Simulation summary

O vacancy with added N near the interface of orthorhombic Hf0.5Zr0.5O2(100) on amorphous SiO2, 0.3 Å into the orthorhombic Hf0.5Zr0.5O2 from interface 1; r2SCAN (remark: one site in one model; a metastable level in HSE06; includes a wider rearrangement of the stack; the same calculation in HSE06 missed its lab check); transition level above valence band of orthorhombic Hf0.5Zr0.5O2 (+3/+2) 1.55 eV; transition level above valence band of orthorhombic Hf0.5Zr0.5O2 (+2/+1) 1.34 eV; transition level above valence band of orthorhombic Hf0.5Zr0.5O2 (+1/0) 1.26 eV